Q: What does DFT (LDA) give for B4P3N [P-43m]?
A: The m_h* (harmonic average over directions) is 0.272 m_e and the enthalpy of mixing ΔH_mix from the F-43m end members BP and BN is 346.5 meV/atom.

Q: What does DFT-PBE give for InScN2 [P-4m2]?
A: The m_h* (harmonic average over directions) is 1.154 m_e.

Task: estimate the DFT-PBEsol result for AlScIn2N4 [R-3m].
Answer: m_h* (harmonic average over directions) 0.570 m_e, Voigt–Reuss–Hill shear modulus 116.9 GPa, E_Hill 294.3 GPa, elastic stiffness coefficient c11 380.5 GPa and elastic stiffness coefficient c12 132.5 GPa

Task: estimate the DFT-PBE result for B3 beryllium selenide (-2.25% biaxial strain parallel to (001)).
Answer: m_h* (harmonic average over directions) 0.351 m_e

Task: estimate the GFN1-xTB (tight binding) result for 3C-silicon carbide [F-43m].
Answer: m_h* (harmonic average over directions) 0.725 m_e
Experimentally, it has a hole mass of 0.45 m_e (3C).

Task: estimate the DFT-PBE result for YGaN2 [P-4m2] (+1.5% (110) biaxial strain, out-of-plane dimension fixed).
Answer: m_h* (harmonic average over directions) 1.453 m_e

Task: estimate the DFT (LDA) result for ScAl2N3 [I-4m2] (remark: doubtful).
Answer: m_h* (harmonic average over directions) 1.723 m_e

Task: estimate the DFT-PBEsol result for GaAl2PAs2 [P3m1].
Answer: m_h* (harmonic average over directions) 0.197 m_e

Q: What does DFT-PBE give for GaInBP3 [P3m1] (remark: doubtful: the gap is so narrow that the bands may be inverted)?
A: The m_h* (harmonic average over directions) is 0.209 m_e.

Q: What does DFT (LDA) give for BGaP2 [R3m]?
A: The m_h* (harmonic average over directions) is 0.259 m_e.

Q: What does DFT-PBE give for dolomite CaMgC2O6 [R-3] (-3% (0001) biaxial strain, out-of-plane dimension fixed) (remark: doubtful)?
A: The m_h* (harmonic average over directions) is 3.434 m_e.

Q: What does WC give for zuktamrurite (iron diphosphide) (remark: doubtful)?
A: The m_h* (harmonic average over directions) is 3.186 m_e.